- Ru(0001)-(1×1)-H with H in all fcc hollows, N atom (bonded to 2 H and C, and to Ru of the surface; donating an H bond to O) of intact adsorbed (3-aminopropyl)triethoxysilane, adsorbate coverage of 0.63 per nm²: PBEsol ΔSCF on r²SCAN+rVV10 geometries (remark: not checked against measurements; at best metastable, as a reacted form is lower) core-level N 1s binding-energy shift (relative to N bonded to 2 H and C in gaseous APTES, after adding the adsorbate-free surface's work function) -0.41 eV
- GaN, Al substituting for Ga next to an interstitial Be atom, charge +2, atom: N with 1 Be at 1.67 Å, 1 Al at 1.95 Å and 3 Ga at 2.05 to 2.12 Å, 1.7 Å from the defect: PBEsol ΔSCF on r²SCAN geometries (remark: such values missed their lab check) core-level N 1s binding-energy shift (relative to the perfect crystal) 1.28 eV